Simulation summary

SnHgLi2 [F-43m, #216] by PBEsol => formation energy per atom -0.39 eV per atom
Ni6FeMn [P4/mmm, #123] by PET-OMat-S (machine-learned potential) => isotropic shear modulus μ (Hill approximation) 93.20 GPa, isotropic Young's modulus in the Voigt–Reuss–Hill (VRH) scheme 236.4 GPa, elastic tensor component C11 242.6 GPa, elastic tensor component C12 132.0 GPa, elastic tensor component C13 134.9 GPa, elastic tensor component C33 243.4 GPa
BiSnSbTe4, nanosheet, uniaxial ΔL/L0 = +3% along the in-plane direction orthogonal to a shortest lattice vector by PBEsol => ionization potential 5.09 eV
ZnMgSe2 [P-4m2, #115], (100) in-plane biaxial strain of +0.5% by PBE (remark: without LO-TO splitting) => highest-frequency Γ mode without LO–TO splitting 292 1/cm
Ge3C [P3m1, #156] by RPBE => D(E) averaged from about 0.2 eV below to about 0.2 eV above EF 0.166 states/eV per atom
BaSrTiRuO6 [P4mm], -2.25% biaxial strain in the (110) plane by vdW-DF2 => D(E) averaged from about 0.2 eV below to about 0.2 eV above EF 0.384 states/eV per atom
Bi4SbO4Br [C2/m, #12] by rev-vdW-DF2 => D(E) averaged from about 0.2 eV below to about 0.2 eV above EF 0.079 states/eV per atom
Sn2CuPt [P-3m1, #164], (0001) in-plane biaxial strain of +1% by LDA => average volume per atom 18.8 A^3/atom
AlSc3Y3N7 [R3m, #160] by PET-OMat-S (machine-learned potential) => frequency of the lowest Γ-point optical mode (negative values denote imaginary frequencies) 71.71 1/cm
RuNbO4 [Cmmm, #65] by LDA => average volume per atom 10.8 A^3/atom
alpha-cristobalite GeO2 [P41212], +0.8% biaxial strain in the (110) plane by PBE+D3(BJ) => E_strain 0.254 meV atom⁻¹, avg. in-plane stress (+ = tension) 0.309 GPa
CsCl-type CsBr [Pm-3m], on the lattice of CsCl by GW (G0W0@PBE) => computed min. direct gap 6.781 eV [expt.: unstrained CsBr (Pm-3m): band gap = 7.3 eV]
YCu4Al8 [I4/mmm], +3% uniaxial strain along [110] by PET-OMAD-S (machine-learned potential) => average volume per atom 15.1 A^3/atom
MnEuO2 [R-3m, #166], (0001) in-plane biaxial strain of +2% by PBE (remark: not the ground state) => lattice strain perpendicular to the (0001) planes -1.725 %
GaScBa2O4F2 [I4/mmm, #139], +1% equibiaxial strain in (110), other strain components zero by LDA => mean distance to the closest neighbouring atom 2.156 Å, shortest bond length from F to its first coordination sphere 2.062 Å, distance from F to its farthest first-shell neighbor 2.088 Å
WCeSr2S6 [P4/mmm, #123], under 2 GPa by PBEsol (remark: doubtful) => D(E) averaged from about 0.2 eV below to about 0.2 eV above EF 0.451 states/eV per atom, maximum local spin moment 0.073 μB